| crystal | symmetry | method | heat of formation [eV atom⁻¹] |
|---|---|---|---|
| BaCaCu2Si2 | Pmm2 | RPBE | -0.30 |
| ZrPbSi2O8 | Pmmm | PBE | -2.03 |